{"formula": "Ba₃BiO", "sg": "#221", "xc": "the Boltzmann equation for a metal (on r2SCAN's electron-phonon coupling, with PBEsol's spin-orbit correction)", "electron λ_mfp (300 K, r2SCAN, any SOC correction applied) [nm]": 5.2, "intrinsic (phonon-limited) resistivity ρ_e-ph at T = 300 K (r²SCAN plus SOC correction, if any) [μΩ cm]": 45.11, "r2SCAN resistivity of a square wire of width 8 nm at 300 K, including any spin-orbit correction [μΩ cm]": 67.4, "Drude relaxation time at 300 K (r2SCAN, with any spin-orbit correction) [fs]": 9.8, "resistivity anisotropy ρ_max/ρ_min (r2SCAN, with any spin-orbit correction)": 1.00, "ρ_ph(300 K) along the best-conducting direction (r2SCAN, SOC-corrected where applicable) [μΩ cm]": 45.11}
{"formula": "Hf₄Al₄C₅", "sg": "#187", "xc": "r²SCAN", "V/N [Å³/atom]": 13.2}
{"formula": "Si4C4O", "sg": "P-3m1", "case": "(01-11) surface", "xc": "r²SCAN", "remark": "may be polar", "surface energy [J m⁻²]": 2.74}
{"formula": "Ni₅SO₈", "sg": "#166", "case": "temperature: 300", "xc": "Boltzmann equation in PET-OMat, on a structure that the potential relaxed and DFT didn't", "average phonon thermal conductivity at 300 K from Boltzmann transport with an ML potential [W/(m·K)]": 2.98, "largest eigenvalue of the κ_l tensor at 300 K (MLIP + BTE) [W/(m·K)]": 3.22, "κ_L along the lowest-κ direction at 300 K (MLIP, BTE) [W/(m·K)]": 2.86, "κ_ph anisotropy ratio (max/min, 300 K, MLFF + BTE)": 1.13, "average isotopically pure lattice thermal conductivity at 300 K (BTE, machine-learning potential) [W/(m·K)]": 3.11, "avg. phonon linewidth/frequency (300 K, BTE, ML potential) [%]": 2.76}